DFT results

When a neutral Br vacancy in a sheet of YHBrI (36-atom cell) is calculated with HSE06 hybrid DFT (remark: doubtful), the ionization energy is 4.42 eV.
We ran HSE06 hybrid DFT on a neutral Mo-on-Te antisite (next to 1 Mo and 2 W) in a sheet of W2MoS4Te2 (27-atom cell) (remark: doubtful) and found that its ionization energy is 4.62 eV.
We ran HSE06 hybrid DFT on the (010) surface of Cs2BeO2 [C2/m] (8.8 Å film) and found that its ionization energy is 3.74 eV.
When the (010) surface of SrMg3SnN4 [Cm] (3.4 Å film) is calculated with r2SCAN meta-GGA, the ionization energy is 3.62 eV.